Computed values

Calculations on BaGa2Pd2 in C2/c with r²SCAN yield a surface energy γ of the lowest-energy face in its most stable termination of 0.35 J m-2 and an electron work function for the energetically most favorable surface orientation and termination of 2.01 eV.
With r²SCAN, we obtain for Ge2Rh2Sr in I4/mmm a surface energy γ of the lowest-energy face in its most stable termination of 0.72 J m-2 and an electron work function for the energetically most favorable surface orientation and termination of 2.56 eV.
With r²SCAN, we obtain for As2BaPd2 in P4/mmm a surface energy γ of the lowest-energy face in its most stable termination of 0.37 J m-2 and an electron work function for the energetically most favorable surface orientation and termination of 3.52 eV.
With r²SCAN, we obtain for Y2RhSi3 in P6/mmm a surface energy γ of the lowest-energy face in its most stable termination of 1.31 J m-2.
Calculations on AuSbSr in P63/mmc with r2SCAN+rVV10 yield a surface energy γ of the lowest-energy face in its most stable termination of 0.71 J m-2.
Calculations on Sc5Si6 in Cmmm with r²SCAN yield a surface energy γ of the lowest-energy face in its most stable termination of 1.01 J m-2.
Calculations on As4Mo5 in I4/m with r²SCAN yield a surface energy γ of the lowest-energy face in its most stable termination of 0.81 J m-2 and an electron work function for the energetically most favorable surface orientation and termination of 4.59 eV.